First-principles data

formula  space group  case  method  result
alpha-Al2O3  -  substitutional C impurity at the O site (CO), charge 0, spin 1, about C2 symmetry, nucleus: O with 4 Al at 1.85 to 2.06 Å, 2.6 Å from the atom with the most spin, mean of 2 alike  DD-PBE0 on HSE06 geometries  isotropic ¹⁷O hyperfine coupling a -15.7 MHz; axial ¹⁷O hyperfine coupling b (A∥ = a + 2b) -4.65 MHz; quadrupole coupling eQVzz/h of ¹⁷O 2.38 MHz; net spin on the atom (in its Voronoi cell) 0.054 electrons
α-quartz SiO2  P3_221, no. 154  substitutional N impurity at the O site (NO), charge 0, spin 1/2, about C1 symmetry, nucleus: O with 2 Si at 1.61 Å, 2.69 Å from the atom with the most spin, the lower in isotropic coupling's size of 2 such  hybrid DFT (HSE06)  isotropic ¹⁷O hyperfine coupling a -2.25 MHz; axial ¹⁷O hyperfine coupling b (A∥ = a + 2b) -1.12 MHz; quadrupole coupling eQVzz/h of ¹⁷O -5.34 MHz; field-gradient asymmetry η 0.26; net spin on the atom (in its Voronoi cell) 0.005 electrons; net p spin on the atom (in its PAW sphere) 0.004 electrons
monoclinic HfO2  P2_1/c, no. 14  substitutional Ru impurity at the Hf site (RuHf), charge +2, spin 1, about C1 symmetry, nucleus: O with 1 Ru at 1.85 Å and 2 Hf at 2.25 to 2.26 Å, 1.85 Å from the atom with the most spin  DD-PBE0 on HSE06 geometries  isotropic ¹⁷O hyperfine coupling a -9.81 MHz; axial ¹⁷O hyperfine coupling b (A∥ = a + 2b) -11.7 MHz; quadrupole coupling eQVzz/h of ¹⁷O -5.67 MHz; net spin on the atom (in its Voronoi cell) 0.192 electrons